Rh (Fm-3m), under a constant hydrostatic pressure of 8 GPa, in tension along [100], other stresses relaxed, stress and strain counted from the hydrostatic state by r²SCAN (remark: run without spin, though a magnetic state lies lower at the highest stress) => volumetric strain at a tensile strain of 1% 0.4 %, volumetric strain at a tensile strain of 2.5% 1.0 %, volumetric strain at a tensile strain of 5% 2.1 %, volumetric strain at a tensile strain of 7.5% 3.2 %, volumetric strain at a tensile strain of 10% 4.4 %
clean W(110), reaction Hf(MeCp)2Me(OMe) → C14H19HfO* + H* (by C-H scission; Hf(MeCp)2Me(OMe) = methoxo(methyl)bis(methylcyclopentadienyl)hafnium) at a full inhibitor layer of acetic acid (bound by AcOH → C2H3O2* + ½ H2; 7.4 per nm²), in-plane cell area 1.48 nm², pressure of the gas 10 Pa by transition-state theory on r2SCAN+rVV10 (remark: not checked against measurements; from a constrained structure, not a true saddle; the final products' energy is unknown; the inhibitors move aside, over an unknown barrier; with estimated vibrations) => log10 of the net rate per site in s⁻¹ at 150 °C, for this reaction in the absence of competing ones -51.3, log10 of the net rate per site in s⁻¹ at 250 °C, for this reaction in the absence of competing ones -42.4, log10 of the net rate per site in s⁻¹ at 350 °C, for this reaction in the absence of competing ones -36.2
splitting of surface-bound SiCl3N(C(CH3)(NCH3))(CH3) into surface-bound SiCl2N(C(CH3)(NCH3))(CH3) and one Cl adatom on the CoSi2(111) slab terminated by silicon by r2SCAN+rVV10//rev-vdW-DF2 (remark: the same calculation in rev-vdW-DF2 missed its lab check; a lower, chelated state may have been missed; the saddle is mainly another motion than the bond's breaking) => activation energy from the adsorbed reactant 0.98 eV
amorphous 1:3:2 indium-gallium-zinc oxide, Zn atom (neighbours O at 1.91, 1.95 and 2.10 Å; H at 1.61 Å; nearest metal Ga at 2.99 Å; 1.61 Å from the defect) at interstitial H (charge -1; as H on metal; nearest metals Zn at 1.6 Å, In at 2.1 Å, Ga at 2.4 Å, Ga at 3.1 Å and Ga at 3.2 Å) by LAK ΔSCF on r2SCAN geometries (remark: not checked against measurements; a learned potential made the glass; usually not the lowest form at this charge; includes a lasting rearrangement of the glass; without the cell's charged background, about 0.2 eV higher per unit of positive charge) => Zn 2p core-level binding energy shift relative to the Zn average in the defect-free film 0.09 eV
monoclinic zirconia, F_O–V_O, most stable geometry for each charge state by DD-r2SCAN (remark: not checked against measurements) => transition level ε(0/−1) measured from the VBM 5.57 eV, pressure coefficient of the (0/-1) transition level relative to the valence band maximum 13 meV/GPa, ∂(E_CBM − ε(0/-1))/∂P -11 meV/GPa
aqueous reaction of the F⁻ ion with SiF3-OB(OH)2 (a cluster representing borosilicate glass) that breaks the Si-O bond, microsolvated by 3 extra waters, 1 mol/L etchant, associative route by ωB97M-V/SMD//B3LYP-D4 (remark: this method missed its lab check) => Gibbs energy of activation at 25 °C taken as the largest increase from the reactants or any preceding minimum 38.0 kJ/mol, log10 of the Eyring rate constant per bond (s⁻¹) at 25 °C and 1 M etchant 6.1
a Si dangling bond (backed by two O and one Si) near the interface of SiO2 on Si(001) (model 2), 0.9 Å into the amorphous SiO2 from interface 1, total charge +1, reaction: Si-H + H on an anion → bare Si + H2 by HSE06 + transition-state theory with a kT/h prefactor (remark: one path at one site in one model; the bonds that change differ from those named; the reactants have a lower arrangement; this method missed its lab check) => log₁₀ of the forward reaction rate (s⁻¹) including zero-point energy at 125 °C 10.2, log₁₀ of the forward reaction rate (s⁻¹) including zero-point energy at 400 °C 11.5
bare anatase-phase TiO2 (101) substrate, Mo atom (bonded to 2 O and 2 Cl, and to O of the surface) of intact adsorbed MoO2Cl2, adsorbed at an areal density of 0.86/nm² by r2SCAN ΔSCF on r2SCAN+rVV10 geometries (remark: its lab check passed, but had no case like this; partly dissociated, with a bond stretched by over 18%; its calibration, in a metal, may not carry over; less sure, as electrons probably drifted into a level that the hole pulls down; functionals disagree widely; less sure for a transition metal in a compound) => molybdenum 3d5/2 ionisation energy referred to the adsorbate-free surface's vacuum level after calibration against a single measured line 238.00 eV
LaPt2B2C (I4/mmm), r2SCAN structure by LAK + Boltzmann transport with a constant mean free path (remark: the same calculation in r2SCAN missed its lab check) => nH(295 K) from the magnitude of the mean Hall coefficient 2.75 ×10²² cm⁻³, Hall mobility per nanometre of carrier mean free path (T = 295 K) 1.75 cm²/(V s)
gaseous Pt(allyl)2, name: bis(allyl)platinum by ωB97M-V//ωB97X-D3(BJ) => proportion of C 2p character in the vertically ionised molecular orbital 79 %, proportion of Pt 5d character in the vertically ionised molecular orbital 16 %, RMS radius of the orbital vacated by vertical ionization 2.1 Å
gaseous MgH(OEt), name: ethoxohydridomagnesium by ωB97M-V without VV10//ωB97X-D3(BJ) (remark: not checked against measurements) => mean static electronic polarizability volume α′ 8.64 Å³
oxygen-deficient Al-doped rutile TiO2 (2 Ti-site Al and 1 O vacancy in 16 f.u.), (110) film with in-plane lattice fixed to MoO2, most favorable arrangement found, P1 symmetry, a ≤ b in the ideal rutile frame by GGA-PBEsol (remark: not checked against measurements; the rutile cell can't hold a distortion that may lower it; for one orientation of the dopants) => a-axis lattice constant 4.753 Å, lattice parameter b 4.755 Å, lattice parameter c 2.773 Å, V/Z 31.33 Å³, largest absolute difference between a cell angle and 90° 1.1 °
an O vacancy with added N near the interface of amorphous HfO2 on amorphous InGa3Zn2O8, 0.2 Å into the amorphous HfO2 from interface 1 by r²SCAN (remark: one site in one model; includes a wider rearrangement of the stack; a lower structure may be missing; the passivant doesn't stay bonded at the defect; not checked against measurements) => energy required to remove the N atom to a free atom, with the Fermi level at the VBM of amorphous InGa3Zn2O8 6.05 eV, detachment energy of nitrogen as a free atom when the Fermi level lies at midgap of amorphous InGa3Zn2O8 4.35 eV
F_O defect in a-In-Ga-O (In/Ga = 1/2), at the oxygen site bound to gallium at 1.94 and 1.97 Å and to indium at 2.19 Å before defect formation by HISS (remark: a learned potential made the glass; not checked against measurements; one site in one model) => incorporation energy of ½F2 into the O vacancy (initial charge 0, final charge +1, Fermi energy at the CBM, negative if exothermic) -4.96 eV, incorporation energy of ½F2 into the O vacancy (initial charge +2, final charge +1, Fermi energy at the CBM, negative if exothermic) -5.10 eV
InGaZnO4 quenched into the amorphous state at 270 K ps⁻¹, Ga atom (neighbours O at 1.86, 1.91, 1.96 and 2.01 Å; H at 1.71 Å; nearest metal Ga at 3.01 Å; 1.71 Å from the defect) at an O vacancy holding one H (charge +1; as H on metal; the missing O was bonded to 2 In and 2 Ga; nearest metals Ga at 1.8 Å, In at 2.1 Å, Ga at 2.3 Å, In at 2.5 Å and In at 3.6 Å) by HSE06 on r2SCAN geometries (remark: such values missed their lab check; a learned potential made the glass) => ⁷¹Ga C_Q 15.5 MHz, electric field gradient asymmetry parameter 0.71
aluminum nitride (P63mc), ordered alloy with Sc on 1 of 6 Al sites, wurtzite-type, uncharged Al5ScN6 cell in space group P31m, under pure shear stress along [-12-10] on (10-10), remaining stresses relaxed by r²SCAN => Al-N bond length (most elongated bond of this type) under a shear strain of 0% 1.863 Å, Al-N bond length (most elongated bond of this type) under a shear strain of 1.4% 1.866 Å, Al-N bond length (most elongated bond of this type) under a shear strain of 3.5% 1.872 Å, Al-N bond length (most elongated bond of this type) under a shear strain of 7% 1.882 Å, Al-N bond length (most elongated bond of this type) under a shear strain of 10.5% 1.893 Å, Al-N bond length (most elongated bond of this type) under a shear strain of 14% 1.904 Å
first transition state in the aqueous cleavage of the Si-N bond of Si(NHSiH3)(OSiH3)(OH)-NHSiH3 (a cluster model of silicon oxynitride) by F⁻, 3 further explicit waters, etchant at 1 mol/L, associative path; at this point: Si-F forms by B3LYP-D4/C-PCM => distance between the central Si and the leaving N 1.727 Å, magnitude of the unstable-mode frequency 91 1/cm, length of the forming Si–F bond 2.442 Å, ∠(forming bond, bond to LG) 81 °
HfF4(100) slab, reaction Hf* + 4 F* + Hacac(g) → Hf vacancy + HfF3(acac)(g) + HF(g) at a top Hf atom (originally bonded to 6 F), 1.52 nm² supercell by r2SCAN+rVV10 (remark: this method missed its lab check on which materials etch) => ΔE_rxn per atom removed (overall reaction) 3.35 eV
zincblende Al0.75Sc0.25N with 8.33% Y cation substitution, fully relaxed Al32Sc12Y4N48 supercell, one special quasi-random structure by DFT-LDA (remark: not checked against measurements) => a-axis lattice constant 4.525 Å
diamond cubic silicon (Fd-3m), Co_Si by r2SCAN with HSE06 band edges (remark: unreliable, as a larger cell changes the relaxation energy greatly; this method missed its lab check on levels) => average vibrational quantum for electron capture by a centre of charge +1 37 meV
gas-phase reaction ScCp3 → ScCp2 + Cp by a collision-limit estimate on ωB97M-V//PBE0-D3(BJ) (remark: not checked against measurements) => log10 of the upper limit to the high-pressure-limit rate constant (s⁻¹) at 200 °C -11.0, log10 of the upper limit to the high-pressure-limit rate constant (s⁻¹) at 300 °C -5.5, log10 of the upper limit to the high-pressure-limit rate constant (s⁻¹) at 400 °C -1.6
Zn/O co-substituted wurtzite AlN (8.33% of cation sites Zn, 8.33% of anion sites O), fully relaxed Al44Zn4N44O4 supercell, one special quasi-random structure by GGA-PBEsol (remark: not checked against measurements) => a-axis lattice constant 3.121 Å, lattice constant c 5.002 Å
magnesium–sulfur neutral-atom pair in isolation, lowest-lying state found, central collision (b = 0), energy in the centre-of-mass frame by scalar-relativistic ωB97M-V (remark: not checked against measurements) => minimum approach distance at an energy of 1000 eV 0.3882 Å, minimum approach distance at an energy of 3000 eV 0.2365 Å
(001)-oriented SrRuO3/P4mm-PbTiO3/SrRuO3 heterostructure with SrO-terminated electrodes under short-circuit boundary conditions, 17 cation planes thick, ending in TiO2, cubic perovskite SrRuO3 strained to fit the film, abrupt single-domain model, with Sn in place of all the outermost cations at its top interface, polarized away from the top interface by PBEsol on r2SCAN+rVV10 geometries (remark: the same calculation in HSE06 missed its lab check; sensitive to spin; carriers spilled into the film in r2SCAN+rVV10, so barriers and fields reflect a pinned band edge, not the interface) => Φn (P pointing away from the interface) 0.98 eV, electron injection barrier at the electrode to which the polarization points -0.25 eV, hole injection barrier at the electrode from which the polarization points away 0.63 eV, p-type Schottky barrier with polarisation pointing towards the interface 1.86 eV
diamond-cubic Ge (Fd-3m), Ta on Ge's site, charge -1, 2 unpaired electrons, no free-carrier scattering by HSE06 (partly with r2SCAN force constants) + T-matrix and Boltzmann transport (remark: the same calculation in r2SCAN missed its lab check on dopants that give free carriers; leaves out scattering by the defect's spin or reorientation; from a small supercell, whose images affect the defect strongly) => critical defect concentration for a 10% drop in κL at 300 K 5.4e+18 cm⁻³, critical defect concentration for a 50% drop in κL at 300 K 1.2e+20 cm⁻³
[Zn(H2O)6]²⁺ + H2NSO3⁻ = [Zn(H2NSO3)(H2O)5]⁺ + H2O (aqueous), ligand, in any protonation state: sulfamate by DLPNO-CCSD(T)/CBS//B3LYP-D4 plus ωB97M-V/SMD solvation with no outer waters (remark: the same calculation in ωB97M-V/SMD missed its lab check; the method's mean absolute error on like measurements is 9.5 log units) => decadic logarithm of the complexation constant at 25 °C 1.9
Hf2PdSb3 (P-4m2), after r2SCAN structural relaxation by LAK + Boltzmann transport with a constant mean free path (remark: not checked against measurements) => three-axis average of the transverse orbital MR at a field-mean free path product of 100 T nm 3.0 %, three-axis average of the transverse orbital MR at a field-mean free path product of 1000 T nm 71 %, three-axis-averaged longitudinal orbital magnetoresistance at Bλ = 100 T·nm 1.3 %, three-axis-averaged longitudinal orbital magnetoresistance at Bλ = 1000 T·nm 12 %
α-alumina, S_O, total magnetic moment 1 μB for q = +5 and 0 μB for q = +4 by r²SCAN (remark: it has rearranged away from the named sites; an unsure charge correction) => configuration coordinate displacement ΔQ for the +5/+4 transition 2.22 amu^½ Å, maximum atomic displacement between charge states +5 and +4 0.28 Å
gas-phase dissociative ionization e⁻ + Mg(OH)(OiPr) → Mg(OiPr)⁺ (rearranged) + OH + 2 e⁻ by PBE0-D3(BJ)//ωB97X-D3(BJ) (remark: not checked against measurements) => thermochemical threshold Eth(0 K) 11.53 eV
hydrogenated amorphous SiCN with 39 atomic percent hydrogen (simulated as Si36N22C28H54), reaction Si-C + HBr → Si-Br + H-C of one molecule with one Si-C bond, molecule alongside but not yet reacted, at one 1.92 Å bond between the attacked Si (bonded to 2 N, 2 C) and the leaving C (bonded to 1 H, 3 Si, at 93°, 102° and 146° to the bond), selected for its low transition state by r2SCAN+rVV10 (remark: the glass is a bond-switching model) => net Bader charge of the silicon atom under attack 2.87 e, leaving C Bader charge -2.10 e, Bader charge of the molecule-derived Br -0.27 e, q_Bader(transferred H) 0.21 e
BN (F-43m), vacancy of N, charge +2, spin 1/2, about Td symmetry, nucleus: N with 4 B at 1.49 to 1.61 Å, 1.49 Å from the atom with the most spin, mean of 12 alike by HSE => smallest-magnitude principal value of the ¹⁴N hyperfine tensor -1.11 MHz, ¹⁴N HFC principal value Aii (second largest in magnitude) -1.28 MHz, ¹⁴N HFC tensor principal value of greatest magnitude 1.65 MHz, part of the ¹⁴N hyperfine constant a_iso due to core-electron spin polarization -0.55 MHz
gaseous IrCp(CO)(py), name: carbonyl(cyclopentadienyl)(pyridine)iridium by B2GP-PLYP-D3(BJ)//ωB97X-D3(BJ) (remark: not checked against measurements) => first vertical ionization energy 6.11 eV, IP_ad 6.01 eV, vertical EA 0.05 eV, adiabatic electron affinity EA_ad 0.40 eV, vertical electron detachment energy of the anion 0.47 eV